Task: estimate the DFT (r2SCAN) result for the barium strontium oxide BaSrO$_{4}$ (No. 123) (1 + 1 superlattice).
Answer: hole mass (harmonic mean over directions) 2.646 m_e

Q: What does PET-OMat-S (machine-learned potential) give for the hafnium scandium nitride HfScN$_{2}$ (No. 129) (2 + 2 superlattice)?
A: The volume is 11.6 Å³ per atom.

Task: estimate the DFT (r2SCAN) result for Ga$_{3}$AlP$_{2}$SbAs (No. 8) (3 + 3 superlattice).
Answer: mean distance from Sb to its 4 nearest neighbours 2.579 Å and mean distance from As to its 4 nearest neighbours 2.461 Å

Q: What does DFT (LDA) give for a two-dimensional structure of Al$_{2}$TeSe (two layers, turned 180°, Se over a hollow) (remark: doubtful)?
A: The ionization potential is 5.09 eV.

Q: What does rVV10 give for the tungsten molybdenum selenide WMoSe$_{4}$ (No. 187)?
A: The energy of formation is -0.53 eV per atom.

Q: What does DFT (r2SCAN) give for Ga2AsP (P-4m2) (4 + 4 superlattice)?
A: The volume is 21.5 Å³ per atom.

Task: estimate the DFT (r2SCAN) result for the lead hafnium zirconium oxide Pb$_{2}$HfZrO$_{6}$ (No. 99) (1 + 1 superlattice).
Answer: hole mass (harmonic mean over directions) 0.597 m_e

Q: What does DFT (PBE) give for Cd4BiAsCl2 (P3m1) (1/1 superlattice)?
A: The volume is 33.4 Å³ per atom.

Task: estimate the MEAM (force field) result for MnFeCoNi$_{2}$ intermetallic (No. 7) (2 + 2 superlattice).
Answer: bulk modulus 181 GPa

Q: What does DFT (LDA) give for MgSn$_{2}$I$_{3}$Br$_{3}$ (No. 162) (2 + 2 superlattice)?
A: The density is 4.958 g/cm³, the mean distance to the nearest neighbour is 2.819 Å, the lattice constant a is 7.271 Å, the lattice constant c is 12.91 Å, the mean distance from Br to its 3 nearest neighbours is 2.857 Å and the mean distance from I to its 3 nearest neighbours is 3.029 Å.

As measured, Si (Fd-3m) has a bulk modulus of 97.8 GPa (single crystal, 293 K, from single-crystal elastic constants).
Task: estimate the LAK result for elemental silicon-I.
Answer: bulk modulus 97 GPa

Q: What does DFT (r2SCAN) give for Al$_{2}$LaSbO$_{6}$ (No. 123) (2 + 2 superlattice)?
A: The theoretical band gap is 2.61 eV.

Q: What does WC give for Cu$_{6}$GaSn intermetallic (No. 187) (1 + 1 superlattice)?
A: The energy of formation is -0.04 eV per atom.

Q: What does DFT (LDA) give for NaLiTaNbO$_{6}$ (No. 146) (1 + 1 superlattice) (remark: doubtful: the result may have an error that comes from the set-up or the analysis)?
A: The mean electron mass is 1.23 electron masses.

Task: estimate the SCAN result for the titanium vanadium oxide TiVO$_{4}$ (No. 30).
Answer: density of states within about 0.4 eV of the Fermi level 0.226 states/eV per atom, spin polarisation near the Fermi level 99.73 % and largest spin moment on one atom 1.012 μB

Task: estimate the rSCAN result for Ag$_{5}$CuSn$_{2}$ intermetallic (No. 25) (remark: doubtful: it includes the strain energy of another functional's geometry).
Answer: energy of formation 0.06 eV per atom